Simulation summary

Mg2NiSi [P63/mmc] / MACE-MPA-0 (machine-learned potential) / Voigt–Reuss–Hill shear modulus: 56.63 GPa / Young's modulus (Voigt–Reuss–Hill average): 138.7 GPa / elastic constant C11: 186.5 GPa / elastic constant C12: 80.18 GPa / elastic constant C13: 34.91 GPa / elastic constant C33: 117.2 GPa
ordered AlAs0.25Sb0.75 [P3m1] / PET-OMAD-S (machine-learned potential) / Voigt–Reuss–Hill shear modulus: 29.17 GPa / Young's modulus (Voigt–Reuss–Hill average): 74.20 GPa / elastic constant C11: 95.28 GPa / elastic constant C12: 38.82 GPa / elastic constant C13: 26.66 GPa / elastic constant C33: 113.5 GPa
Bi3SbSe6 [Pm] / rVV10 / Voigt–Reuss–Hill shear modulus: 21.49 GPa / Young's modulus (Voigt–Reuss–Hill average): 54.12 GPa / maximum zone-centre vibrational frequency of the computational cell: 176.5 1/cm / enthalpy of mixing ΔH_mix from the R-3m end members Bi2Se3 and Sb2Se3: 0.768 meV/atom / νH: 0.259
TiCd2 [P4/nmm] / PBEsol / Voigt–Reuss–Hill shear modulus: 26.60 GPa / Young's modulus (Voigt–Reuss–Hill average): 72.08 GPa / elastic constant C11: 167.9 GPa / elastic constant C12: 31.20 GPa / elastic constant C13: 56.97 GPa / elastic constant C33: 121.8 GPa
Sr4SnSi2GeO12 [P1] / rigid-ion Morse (force field) / Voigt–Reuss–Hill shear modulus: 17.59 GPa / Young's modulus (Voigt–Reuss–Hill average): 46.74 GPa / maximum zone-centre vibrational frequency of the computational cell: 945.9 1/cm / νH: 0.328 / vL (polycrystal): 4.016 km s⁻¹ / S-wave velocity of the polycrystalline material: 2.030 km s⁻¹
MgLaY [Cmcm] / PET-MAD-S 1.6 (machine-learned potential) / Voigt–Reuss–Hill shear modulus: 18.81 GPa / Young's modulus (Voigt–Reuss–Hill average): 47.45 GPa / νH: 0.261 / vL (polycrystal): 3.613 km s⁻¹ / S-wave velocity of the polycrystalline material: 2.055 km s⁻¹ / elastic-constant Debye temperature TD: 215.8 K
YAlO3 [P21/m] / MACE-MPA-0 (machine-learned potential) / Voigt–Reuss–Hill shear modulus: 57.06 GPa / Young's modulus (Voigt–Reuss–Hill average): 149.8 GPa / νH: 0.313 / vL (polycrystal): 7.272 km s⁻¹ / S-wave velocity of the polycrystalline material: 3.797 km s⁻¹ / elastic-constant Debye temperature TD: 527.9 K; vs observed: YAlO3 (perovskite structure, Pnma): longitudinal speed of sound = 8.12 km/s (polycrystal), transverse speed of sound = 4.57 km/s (polycrystal)
tripotassium phosphide (K3P) [P63/mmc] / PET-OMAD-S (machine-learned potential) / Voigt–Reuss–Hill shear modulus: 6.50 GPa / Young's modulus (Voigt–Reuss–Hill average): 16.91 GPa / elastic constant C11: 24.03 GPa / elastic constant C12: 13.33 GPa / elastic constant C13: 4.99 GPa / elastic constant C33: 33.02 GPa
SrAg5In [I-4m2] / SevenNet-l3i5 (machine-learned potential) / Voigt–Reuss–Hill shear modulus: 15.76 GPa / Young's modulus (Voigt–Reuss–Hill average): 43.49 GPa / elastic constant C11: 79.84 GPa / elastic constant C12: 54.62 GPa / elastic constant C13: 43.26 GPa / elastic constant C33: 99.16 GPa
IrNi2Ge4 [R-3m] / MACE-MPA-0 (machine-learned potential) / Voigt–Reuss–Hill shear modulus: 44.79 GPa / Young's modulus (Voigt–Reuss–Hill average): 120.7 GPa / elastic constant C11: 168.1 GPa / elastic constant C12: 116.8 GPa / elastic constant C13: 90.08 GPa / elastic constant C33: 263.3 GPa
Ga5AlN6 [C222] / PET-OMat-S (machine-learned potential) / Voigt–Reuss–Hill shear modulus: 109.7 GPa / Young's modulus (Voigt–Reuss–Hill average): 270.9 GPa / νH: 0.235 / empirical-model Hv: 16.56 GPa / vL (polycrystal): 7.587 km s⁻¹ / S-wave velocity of the polycrystalline material: 4.465 km s⁻¹
BaCa4O5 [C2/m] / PBEsol / Voigt–Reuss–Hill shear modulus: 60.29 GPa / Young's modulus (Voigt–Reuss–Hill average): 150.1 GPa / maximum zone-centre vibrational frequency of the computational cell: 470.2 1/cm / νH: 0.245 / vL (polycrystal): 6.532 km s⁻¹ / S-wave velocity of the polycrystalline material: 3.796 km s⁻¹